- tetragonal Ta5Sb4 (#87), geometry optimized at the r²SCAN level: DFT (PBEsol) G/A (ballistic) across (001) 0.345 ×10¹⁵ S/m², G/A (ballistic) across (100) 0.294 ×10¹⁵ S/m², G/A (ballistic) across (110) 0.269 ×10¹⁵ S/m², G/A (ballistic) across (101) 0.338 ×10¹⁵ S/m², G/A (ballistic) across (111) 0.333 ×10¹⁵ S/m²
- a-Al2O3 (7.2 OH/nm²), reaction OH* + Hhfac → hfac* + H2O (Hhfac = hexafluoroacetylacetone (enol)), lateral cell area 1.11 nm², under 10 Pa of gas: transition-state theory on optB88-vdW//r²SCAN+rVV10 (remark: r2SCAN+rVV10 missed its lab check on sticking probabilities; no saddle was found; one patch of a glass that a learned potential made; the slab has a lower form; with estimated vibrations) base-10 logarithm of the per-site net rate in s⁻¹ at 150 °C, assuming no competing reactions 2.3, base-10 logarithm of the per-site net rate in s⁻¹ at 250 °C, assuming no competing reactions 2.1, base-10 logarithm of the per-site net rate in s⁻¹ at 350 °C, assuming no competing reactions 2.0, base-10 logarithm of the per-site net rate in s⁻¹ at 450 °C, assuming no competing reactions 1.9